crystal & symmetry & theory & remark & ΔH$_f$ [eV per atom] & lab value \\
\hline
Hf$_3$ZrO$_8$ & Pm$\bar{3}$m & PBEsol & - & -3.6 & - \\
Cu2CdTiSe4 & I-42m & PBE & doubtful: it includes the strain energy of another functional's geometry & -0.6 & - \\
TiSn$_2$N$_4$ & I$\bar{4}$2d & PET-MAD-S 1.6 (machine-learned potential) & - & -0.4 & - \\
RuIr$_2$NbO$_8$ & Cmm2 & optB88-vdW & doubtful: it includes the strain energy of another functional's geometry & -1.6 & - \\
HfTi$_3$Si$_2$Ge$_2$ & Pm & PBE & - & -0.7 & - \\
ZnCdGeO$_3$ & P4mm & r²SCAN+rVV10 & - & -1.0 & - \\
Cu2CdSiSe4 & I-4 & PBE & doubtful: it includes the strain energy of another functional's geometry & -0.4 & - \\
Rh$_2$Cu & I4/mcm & LDA & doubtful: it includes the strain energy of another functional's geometry & 0.4 & - \\
HfSiN$_2$ & P4/mmm & WC & - & -0.7 & - \\
Ga$_2$Al$_2$N$_3$As & P3m1 & PBEsol & doubtful: it includes the strain energy of another functional's geometry & -0.7 & - \\
Tl2Te5 & I4/m & PBE & - & 0.0 & - \\
Ga$_3$AsSb$_2$ & Imm2 & PBEsol & - & -0.2 & - \\
Pd$_5$InSn & R3m & PBE & - & -0.4 & - \\
CaCdI4 & P2/m & PET-OMat-S+D3(BJ) (machine-learned potential) & - & -1.4 & - \\
Ga$_2$NP & P$\bar{4}$m2 & PBE+D3(BJ) & doubtful: it includes the strain energy of another functional's geometry & -0.3 & - \\
Sc$_5$Al$_2$N$_7$ & C2/m & SevenNet-l3i5 (machine-learned potential) & - & -1.7 & - \\
WTe$_2$ & Pa$\bar{3}$ & r2SCAN & doubtful: it includes the strain energy of another functional's geometry & 0.4 & WTe2 (Pmn21): formation enthalpy -38 kJ/mol (single crystal, 298.15 K, fluorine combustion calorimetry) \\
Rb$_2$Ag$_8$Te$_3$Se$_3$ & Pmm2 & MACE-MPA-0 (machine-learned potential) & - & -0.3 & - \\
BaPbRu$_2$O$_6$ & P4/mmm & SevenNet-l3i5 (machine-learned potential) & - & -1.3 & - \\
BaSrSnZrO6 & F-43m & PBEsol & - & -2.9 & - \\
HfZrGe$_2$O$_8$ & I$\bar{4}$m2 & r²SCAN+rVV10 & - & -2.9 & - \\
PbHfO$_3$ & P4mm & r2SCAN & doubtful & -2.8 & - \\
TiZnTl$_2$S$_4$ & C2/m, No. 12 & PET-MAD-S 1.6 (machine-learned potential) & - & -1.0 & - \\
Ba$_2$ZrHfO$_6$ & P4/mmm & SevenNet-l3i5+D3(BJ) (machine-learned potential) & - & -3.4 & - \\
MgZn$_2$O$_3$ & Cm & PBE & - & -1.9 & - \\
Sc$_4$AlN$_5$ & C2/m & PET-OMat-S (machine-learned potential) & - & -1.8 & - \\
MnMoCS & P-6m2 & PW91 & doubtful: it includes the strain energy of another functional's geometry & -0.2 & - \\
Sr2MnReO6 & Fm-3m & PBE & doubtful: it includes the strain energy of another functional's geometry & -2.2 & - \\
BaCaSn2O6 & Amm2 & SevenNet-l3i5 (machine-learned potential) & - & -2.1 & - \\
HgSiNAs & P3m1 & LDA & - & 0.1 & - \\
La$_3$LuO$_6$ & Cm & PBE & - & -3.5 & - \\
Y$_2$TaNbO$_8$ & C2 & PBE & doubtful: it includes the strain energy of another functional's geometry & -3.2 & - \\